DFT results

Al3AsPSb in P3m1, under biaxial strain of +1.6% in the (11-20) plane; r2SCAN; lattice strain Δd/d0 of the (11-20) planes: -0.862 %
WC-type hafnium monosulfide, under biaxial strain of -2.4% in the (11-20) plane; r2SCAN; lattice strain Δd/d0 of the (11-20) planes: 2.117 %
Co3Ni2Pd in P-6m2, under biaxial strain of -1.5% in the (11-20) plane; r2SCAN; lattice strain Δd/d0 of the (11-20) planes: 1.710 %
C4SiTaZr2 in P3m1, under biaxial strain of +1.5% in the (11-20) plane; r2SCAN; lattice strain Δd/d0 of the (11-20) planes: -1.188 %
IO6PtRb in P312, under biaxial strain of +0.8% in the (11-20) plane; r2SCAN; lattice strain Δd/d0 of the (11-20) planes: -0.518 %
CsRbLiRhBr6 in P3m1, +1.5% biaxial strain in the (11-20) plane; r2SCAN; lattice strain Δd/d0 of the (11-20) planes: -0.542 %
AuCdNiSr in R3m, under biaxial strain of +3% in the (11-20) plane; r2SCAN; lattice strain Δd/d0 of the (11-20) planes: -2.687 %
alpha-trisilicon tetranitride, under biaxial strain of +4.5% in the (11-20) plane; r2SCAN; lattice strain Δd/d0 of the (11-20) planes: -2.630 %